Relaxed structures from a DFT study of Se on Zn's site in ZnSe (F-43m)

They can include metastable forms and reference structures, such as a clean host or a free molecule. Learned potentials proposed many of the starting structures, and made any amorphous part.

A periodic cell (Se109Zn107, charge +1, net moment 1 μB), relaxed in HSE06:
216
Lattice="0 16.9995 0 -16.9995 0 0 0 0 16.9995" pbc="T T T"
Zn -8.499 2.84 -0.001
Zn -5.68 5.682 0.002
Zn -14.16 8.501 -0.001
Zn -8.492 8.508 -0.001
Zn -2.836 8.503 0
Zn -11.317 11.32 0.002
Zn -8.497 14.164 0
Zn -2.915 2.898 0.068
Zn -14.102 14.085 0.067
Se -9.912 1.419 1.416
Se -4.267 1.412 1.428
Se -12.717 4.283 1.428
Se -7.083 4.254 1.415
Se -1.419 4.267 1.419
Se -15.581 7.088 1.416
Se -9.904 7.095 1.418
Se -4.252 7.088 1.415
Se -12.746 9.916 1.415
Se -7.078 9.922 1.416
Se -1.417 9.916 1.417
Se -15.587 12.732 1.427
Se -9.912 12.748 1.415
Se -4.248 12.751 1.417
Se -12.733 15.581 1.419
Se -7.084 15.583 1.417
Se -1.441 15.559 1.441
Se -15.467 1.533 1.555
Zn -8.497 0 2.836
Zn -2.842 0.009 2.842
Zn -11.313 2.84 2.835
Zn -5.681 2.843 2.846
Zn -14.16 5.686 2.835
Zn -8.496 5.674 2.835
Zn -2.846 5.685 2.846
Zn -11.326 8.504 2.835
Zn -5.667 8.505 2.835
Zn 0 8.503 2.836
Zn -14.157 11.318 2.846
Zn -8.495 11.333 2.835
Zn -2.834 11.332 2.834
Zn -16.991 14.158 2.842
Zn -11.315 14.153 2.846
Zn -5.668 14.166 2.834
Zn -0.068 2.898 2.915
Zn -14.102 16.932 2.914
Se -7.08 7.088 4.249
Se -9.912 9.919 4.249
Se -4.248 9.92 4.248
Se -7.08 12.752 4.248
Se -1.417 12.751 4.248
Se -4.248 15.583 4.248
Se -12.732 1.429 4.263
Se -7.087 1.417 4.253
Se -1.428 1.412 4.267
Se -15.571 4.268 4.263
Se -9.909 4.256 4.252
Se -4.252 4.253 4.252
Se -12.744 7.09 4.252
Se -1.415 7.088 4.252
Se -15.582 9.913 4.253
Se -12.747 12.748 4.252
Se -15.588 15.572 4.267
Se -9.912 15.585 4.252
Zn -16.997 0.003 5.684
Zn -11.318 -0.002 5.679
Zn -5.666 0.003 5.666
Zn -14.162 2.837 5.681
Zn -8.498 2.839 5.671
Zn -2.847 2.843 5.681
Zn -11.328 5.672 5.667
Zn -5.669 5.674 5.669
Zn -0.002 5.682 5.68
Zn -14.161 8.502 5.671
Zn -8.497 8.502 5.667
Zn -2.835 8.505 5.667
Zn -16.997 11.334 5.666
Zn -11.326 11.331 5.669
Zn -5.666 11.334 5.666
Zn -14.157 14.153 5.681
Zn -8.495 14.165 5.667
Zn -2.834 14.166 5.667
Se -15.58 1.42 7.087
Se -9.912 1.423 7.087
Se -4.253 1.417 7.086
Se -12.745 4.255 7.083
Se -7.083 4.255 7.082
Se -1.416 4.254 7.083
Se -15.577 7.088 7.087
Se -9.913 7.086 7.082
Se -4.249 7.088 7.08
Se -12.745 9.917 7.082
Se -7.081 9.919 7.081
Se -1.416 9.922 7.078
Se -15.582 12.746 7.086
Se -9.912 12.75 7.08
Se -4.248 12.752 7.08
Se -12.746 15.584 7.083
Se -7.078 15.584 7.078
Se -1.417 15.583 7.084
Zn -14.16 0.001 8.499
Zn -8.492 0.002 8.492
Zn -2.836 0 8.497
Zn -11.33 2.839 8.5
Zn -5.671 2.838 8.498
Zn 0.001 2.84 8.499
Zn -14.161 5.67 8.5
Zn -8.499 5.67 8.499
Zn -2.835 5.674 8.496
Zn -11.329 8.5 8.499
Zn -5.667 8.502 8.497
Zn 0.001 8.508 8.492
Zn -14.161 11.329 8.498
Zn -8.497 11.333 8.497
Zn -2.835 11.333 8.494
Zn -11.326 14.165 8.496
Zn -5.667 14.165 8.494
Zn 0 14.164 8.497
Se -12.748 1.42 9.914
Se -7.087 1.422 9.912
Se -1.416 1.419 9.912
Se -15.58 4.252 9.914
Se -9.916 4.253 9.916
Se -4.252 4.256 9.909
Se -12.746 7.084 9.916
Se -7.082 7.086 9.913
Se -1.418 7.095 9.904
Se -15.577 9.913 9.912
Se -9.913 9.917 9.913
Se -4.249 9.919 9.912
Se -12.743 12.747 9.909
Se -1.415 12.748 9.912
Se -7.08 12.75 9.912
Se -15.581 15.584 9.912
Se -9.904 15.581 9.904
Se -4.252 15.585 9.912
Zn -16.996 0.004 11.314
Zn -11.309 0.008 11.309
Zn -5.68 -0.002 11.317
Zn -14.161 2.839 11.326
Zn -8.5 2.839 11.33
Zn -2.836 2.84 11.313
Zn -16.991 5.691 11.309
Zn -11.331 5.668 11.331
Zn -5.668 5.672 11.328
Zn -14.161 8.499 11.33
Zn -8.499 8.5 11.329
Zn -2.835 8.504 11.326
Zn -11.328 11.332 11.328
Zn -5.669 11.331 11.326
Zn -0.002 11.32 11.317
Zn -14.16 14.164 11.313
Zn -8.496 14.165 11.326
Zn -2.846 14.153 11.315
Se -9.914 1.42 12.748
Se -4.263 1.429 12.732
Se -7.083 4.255 12.745
Se -1.428 4.283 12.717
Se -15.58 7.085 12.748
Se -9.916 7.084 12.746
Se -4.252 7.09 12.743
Se -12.745 9.917 12.744
Se -7.082 9.917 12.745
Se -1.416 9.916 12.746
Se -15.571 12.737 12.732
Se -9.909 12.747 12.743
Se -4.252 12.748 12.747
Se -12.717 15.571 12.717
Se -7.083 15.584 12.746
Se -1.419 15.581 12.733
Se -15.586 1.414 12.75
Se -12.751 4.249 12.75
Zn -14.099 0.016 14.099
Zn -16.983 2.901 14.099
Zn -0.067 14.085 14.102
Zn -2.914 16.932 14.102
Zn -8.499 0.001 14.159
Zn -11.327 2.839 14.161
Zn -5.681 2.837 14.162
Zn -14.161 5.673 14.161
Zn -8.5 5.67 14.161
Zn -2.836 5.686 14.159
Zn -11.33 8.499 14.161
Zn -5.671 8.502 14.161
Zn 0.001 8.501 14.159
Zn -14.162 11.319 14.162
Zn -8.498 11.329 14.161
Zn -2.846 11.318 14.157
Zn -11.313 14.164 14.159
Zn -5.681 14.153 14.157
Se -1.555 1.533 15.467
Se -15.467 15.444 15.467
Se -12.75 1.414 15.585
Se -7.087 1.42 15.58
Se -15.586 4.25 15.585
Se -9.914 4.252 15.58
Se -4.263 4.268 15.571
Se -12.748 7.085 15.58
Se -7.087 7.088 15.577
Se -1.416 7.088 15.581
Se -15.58 9.913 15.58
Se -9.912 9.913 15.577
Se -4.253 9.913 15.582
Se -12.732 12.737 15.571
Se -7.087 12.746 15.582
Se -1.428 12.732 15.587
Se -9.912 15.584 15.581
Se -4.267 15.572 15.587
Se -16.703 0.297 16.703
Zn -11.314 0.004 16.996
Zn -5.684 0.003 16.997
Zn -14.099 2.901 16.983
Zn -16.996 5.685 16.996
Zn -11.309 5.691 16.991
Zn -16.997 11.315 16.997
Zn -5.666 11.334 16.997
Zn -2.842 14.158 16.991

A periodic cell (Se109Zn107), relaxed in HSE06:
216
Lattice="0 16.9995 0 -16.9995 0 0 0 0 16.9995" pbc="T T T"
Zn -16.996 0.013 0.008
Zn -11.327 0.006 0.001
Zn -14.161 2.838 0.001
Zn -16.997 5.663 0.003
Zn -2.829 8.504 -0.001
Zn -11.32 11.336 0.008
Zn -5.67 11.335 0.003
Zn -14.152 14.181 0.002
Zn -8.495 14.171 0
Se -15.576 1.424 1.419
Se -9.91 1.423 1.417
Se -4.249 1.419 1.413
Se -1.418 4.249 1.412
Se -12.744 4.255 1.414
Se -7.081 4.252 1.413
Se -15.579 7.087 1.409
Se -9.914 7.084 1.413
Se -4.25 7.083 1.405
Se -12.744 9.919 1.417
Se -7.084 9.915 1.412
Se -1.413 9.92 1.411
Se -15.577 12.755 1.41
Se -9.909 12.757 1.419
Se -4.246 12.753 1.409
Se -12.739 15.594 1.425
Se -7.078 15.588 1.414
Se -1.414 15.589 1.417
Zn -14.161 0.005 2.834
Zn -8.497 0.002 2.83
Zn -2.834 0.002 2.827
Zn -11.331 2.836 2.83
Zn -5.667 2.833 2.827
Zn -0.001 2.829 2.822
Zn -14.164 5.67 2.825
Zn -8.5 5.666 2.828
Zn -2.838 5.665 2.822
Zn -11.331 8.499 2.827
Zn -5.668 8.495 2.822
Zn 0.002 8.5 2.826
Zn -14.164 11.339 2.825
Zn -8.504 11.332 2.822
Zn -2.833 11.335 2.826
Zn -16.994 14.169 2.825
Zn -11.328 14.171 2.834
Zn -5.663 14.168 2.825
Se -12.745 1.42 4.249
Se -7.081 1.419 4.246
Se -1.418 1.42 4.241
Se -15.575 4.235 4.229
Se -9.914 4.252 4.246
Se -4.251 4.25 4.243
Se -12.746 7.083 4.242
Se -7.083 7.082 4.243
Se -1.419 7.079 4.235
Se -15.581 9.918 4.243
Se -9.914 9.915 4.241
Se -4.255 9.914 4.235
Se -12.747 12.752 4.246
Se -7.098 12.758 4.229
Se -1.415 12.752 4.243
Se -15.581 15.586 4.246
Se -9.913 15.588 4.249
Se -4.25 15.587 4.241
Zn -0.01 5.632 5.626
Zn -2.841 8.492 5.646
Zn -5.701 11.324 5.626
Zn -16.997 0.01 5.655
Zn -11.332 0.001 5.665
Zn -5.668 -0.002 5.659
Zn -14.164 2.831 5.664
Zn -8.5 2.833 5.66
Zn -2.839 2.828 5.657
Zn -11.335 5.665 5.659
Zn -5.669 5.665 5.658
Zn -14.164 8.499 5.654
Zn -8.505 8.495 5.658
Zn -11.324 11.335 5.655
Zn -0.004 11.329 5.654
Zn -14.159 14.174 5.66
Zn -8.502 14.168 5.664
Zn -2.834 14.169 5.654
Se -15.573 7.03 7.024
Se -4.303 12.76 7.024
Se -15.579 1.415 7.081
Se -9.915 1.418 7.078
Se -4.251 1.413 7.075
Se -12.746 4.248 7.077
Se -7.084 4.25 7.076
Se -1.419 4.24 7.072
Se -9.92 7.082 7.075
Se -4.252 7.081 7.075
Se -12.741 9.916 7.07
Se -7.093 9.914 7.072
Se -1.424 9.909 7.064
Se -15.583 12.75 7.075
Se -9.918 12.753 7.081
Se -12.748 15.585 7.083
Se -7.086 15.587 7.077
Se -1.417 15.592 7.07
Zn -0.022 8.416 8.412
Zn -2.917 11.312 8.412
Zn -14.164 0 8.506
Zn -8.501 0.001 8.493
Zn -2.831 0.006 8.496
Zn -11.332 2.832 8.493
Zn -5.67 2.828 8.489
Zn 0.002 2.831 8.494
Zn -2.842 5.65 8.486
Zn -14.164 5.659 8.493
Zn -8.505 5.664 8.489
Zn -11.327 8.503 8.497
Zn -5.683 8.491 8.486
Zn -8.502 11.335 8.494
Zn -14.109 11.392 8.476
Zn -16.941 14.224 8.476
Zn -11.334 14.169 8.506
Zn -5.674 14.168 8.493
Se -15.459 9.751 9.757
Se -1.582 12.875 9.757
Se -12.744 1.422 9.913
Se -7.086 1.419 9.908
Se -1.414 1.417 9.914
Se -15.58 4.248 9.912
Se -9.914 4.247 9.908
Se -4.255 4.24 9.908
Se -12.739 7.074 9.91
Se -7.093 7.078 9.908
Se -1.424 7.065 9.902
Se -9.916 9.92 9.914
Se -4.267 9.909 9.902
Se -12.749 12.777 9.939
Se -7.085 12.752 9.912
Se -15.555 15.584 9.939
Se -9.911 15.588 9.913
Se -4.259 15.594 9.91
Se -0.496 10.837 10.829
Zn -11.32 0.013 11.33
Zn -5.674 0.011 11.33
Zn -14.164 2.83 11.334
Zn -8.504 2.829 11.327
Zn -2.834 2.831 11.329
Zn -5.701 5.633 11.318
Zn -11.322 5.66 11.33
Zn -0.004 5.657 11.323
Zn -2.917 8.416 11.301
Zn -8.502 8.499 11.329
Zn -11.336 11.335 11.33
Zn -5.676 11.329 11.323
Zn -8.503 14.169 11.334
Zn -16.997 16.997 11.33
Zn -14.101 8.475 11.392
Zn -14.174 14.159 11.436
Zn -2.858 14.232 11.392
Se -15.578 1.416 12.749
Se -4.247 1.415 12.748
Se -1.415 4.248 12.746
Se -12.746 4.251 12.746
Se -15.58 7.076 12.745
Se -9.918 7.087 12.748
Se -7.085 9.918 12.746
Se -9.917 12.755 12.749
Se -4.257 12.753 12.745
Se -7.082 15.587 12.746
Se -9.909 1.424 12.751
Se -7.098 4.235 12.752
Se -4.302 7.031 12.753
Se -12.747 9.944 12.774
Se -15.573 12.76 12.756
Se -12.715 15.618 12.761
Se -1.389 15.586 12.774
Se -1.57 9.763 12.857
Zn -14.152 0.007 14.175
Zn -8.495 0.006 14.166
Zn -2.823 0.001 14.165
Zn -16.993 2.83 14.163
Zn -11.327 2.838 14.166
Zn -5.663 2.831 14.163
Zn -14.157 5.662 14.17
Zn -8.502 5.67 14.163
Zn -2.833 5.66 14.162
Zn -16.933 8.48 14.218
Zn -11.332 8.511 14.165
Zn -5.673 8.5 14.162
Zn -8.503 11.339 14.163
Zn -14.172 11.443 14.154
Zn -2.853 11.399 14.218
Zn -16.89 14.161 14.154
Zn -11.326 14.181 14.175
Zn -5.671 14.175 14.17
Se -12.739 1.43 15.588
Se -7.078 1.42 15.582
Se -1.414 1.423 15.584
Se -4.249 4.249 15.58
Se -15.581 4.251 15.581
Se -9.913 4.255 15.582
Se -12.747 7.088 15.58
Se -7.085 7.084 15.58
Se -1.416 7.079 15.582
Se -15.553 9.946 15.579
Se -9.91 9.919 15.583
Se -4.254 9.917 15.582
Se -12.714 12.768 15.612
Se -7.082 12.752 15.581
Se -1.388 12.779 15.579
Se -15.565 15.618 15.612
Se -9.903 15.594 15.588
Se -4.245 15.586 15.58
Zn -5.663 0.002 16.996
Zn -8.497 2.836 16.996
Zn -2.834 2.834 16.996
Zn -11.331 5.67 16.996
Zn -5.668 5.665 16.992
Zn -14.162 8.511 16.994
Zn -8.5 8.499 16.996
Zn -16.997 11.336 16.991
Zn -2.822 14.17 16.994
